LDA gives a (100) film of K2CdSiTe4 (about 13 Å thick (on the ordered crystal's own axes), with Se for the outermost Te) an electron affinity of 3.78 eV.
HSE06 gives AgMgCl3(11-20) (R-3) (t_film = 13.0 Å) an electron affinity of 3.54 eV.
HISS+SOC gives the (100) surface of Sr2Ti2AsSbOF2 (I4mm) (8.1 Å film) (remark: doubtful: this k-mesh is coarse for a metal) an electron affinity of 2.34 eV.
r²SCAN predicts that PtCa2O4(100) (Pbam) (t_film = 5.7 Å) has an electron affinity of 3.47 eV.
r²SCAN gives substitutional Mo on the W site (6-fold site) in a sheet of WSTe (on 1 of 12 sublattice sites) an electron affinity of 3.84 eV.
r2SCAN+rVV10 predicts that CaLi4Sb2(11-20) (R-3m) (t_film = 9.3 Å) has an electron affinity of 2.76 eV.
SCAN predicts that the (11-20) surface of silver aluminum diselenide (AgAlSe2) (R-3m) (t_film = 7.4 Å) has an electron affinity of 3.96 eV.
HSE06 gives AgYBaSe3(110) (Cmcm) (t_film = 4.0 Å) an electron affinity of 3.10 eV.
PBEsol predicts that BeMgSe2(11-20) (P3m1) (t_film = 7.8 Å) has an electron affinity of 2.99 eV.
PBEsol gives a 2D form of ordered MoSe1.5Te0.5 (remark: doubtful) an electron affinity of 4.03 eV.
HSE06@PBE gives Cd3SSeTe(100) (Imm2) (t_film = 4.4 Å) an electron affinity of 3.48 eV.
HSE06 gives the (11-20) surface of InGa4PAs4 (R3m) (4.0 Å film) an electron affinity of 3.43 eV.